First-principles data

Th3WN6 (Cmc21) by r²SCAN shifted to the HSE06 gap -> refractive index at 589 nm (along a) 2.71, refractive index at 589 nm (along b) 2.71, refractive index at 589 nm (along c) 2.76
Ba3UVS6 (R-3c, rhombohedral) by r²SCAN+rVV10 -> theoretical band gap 0.6 eV
RaBPO5 (P3221) by r²SCAN + SOC -> valence spin splitting 1 meV, conduction spin splitting 0.00 meV
La7Pt2Ge2 (Imm2) by r2SCAN -> states at Fermi level with spin-orbit coupling 0.83 per eV per atom
Ba3CdTc2O9 (P-3m1, trigonal) by r2SCAN -> electron mass (in the ab plane) 3.1 m_e, electron mass (along c) 2.2 m_e
Sc4NiPd2Zn (R-3m, rhombohedral) by r2SCAN -> mean Bader basin volume (Sc) 11.2 Å³, mean Bader basin volume (Ni) 21.6 Å³, mean Bader basin volume (Pd) 26.2 Å³, mean Bader basin volume (Zn) 21.2 Å³
Hf4ZnGaC2 (P-6m2, hexagonal) by r2SCAN -> reflectance (450 nm) 39 %, reflectance (550 nm) 37 %, reflectance (633 nm) 50 %, reflectance (650 nm) 51 %
La4CoGa12 (Im-3m, cubic) by r2SCAN -> nearest neighbours (Co–Ga) 2.52 Å, nearest neighbours (Ga–Ga) 2.92 Å, nearest neighbours (La–Ga) 3.13 Å